W vacancy near the interface of h-BN on monolayer WSe₂, 3.2 Å into monolayer WSe₂ from interface 2, site bonded to 6 Se
functional: HSE06+D3(BJ)
remark: one site in one model; includes a wider rearrangement of the stack; the carrier is trapped on other atoms nearby; not converged with the cell's size; this method missed its lab check
CTL (0/-1) referenced to the VBM of single-layer WSe₂: 0.59 eV
thermodynamic (0/-1) charge-state transition level below the CB minimum of single-layer WSe₂: 1.16 eV
transition level above valence band of h-BN (0/-1): 2.12 eV
transition level below conduction band of h-BN (0/-1): 3.41 eV
CTL (-1/-2) referenced to the VBM of single-layer WSe₂: 1.22 eV
thermodynamic (-1/-2) charge-state transition level below the CB minimum of single-layer WSe₂: 0.53 eV

O interstitial near the amorphous HfO₂/monolayer WSe₂ interface, 0.2 Å into the monolayer WSe2 from interface 1, bonded to 1 Hf + 1 Se at charge 0, bonded to 3 Hf at charge -2
functional: HSE06+D3(BJ)
remark: one site in one model; one charge is only metastable; the defect moves or rebonds away from this site; not converged with the cell's size; its depth differs with its charge; this method missed its lab check
CTL (0/-2) referenced to the VBM of single-layer WSe₂: -0.07 eV
thermodynamic (0/-2) charge-state transition level below the CB minimum of single-layer WSe₂: 1.82 eV
(0/-2) charge transition level above the a-HfO₂ VBM: 2.30 eV
E_CBM(a-HfO₂) − ε(0/-2): 3.26 eV
CTL (-1/-2) referenced to the VBM of single-layer WSe₂: -1.29 eV
thermodynamic (-1/-2) charge-state transition level below the CB minimum of single-layer WSe₂: 3.03 eV

O vacancy decorated with 2 H atoms in the interfacial region of amorphous Al₂O₃ on monolayer WSe₂, z = 1.7 Å into amorphous Al₂O₃, with z = 0 at interface 1
functional: HSE06+D3(BJ)
remark: one site in one model; a metastable level; includes a wider rearrangement of the stack; this method missed its lab check
CTL (+2/+1) referenced to the VBM of single-layer WSe₂: 1.39 eV
CTL (+1/0) referenced to the VBM of single-layer WSe₂: 0.23 eV